First-principles data

At the GGA-PBEsol level, AlFe2Zr2 in Immm (uniaxial strain ε = -1.5% along [100]) shows a cell volume per atom of 15.7 Å^3/atom.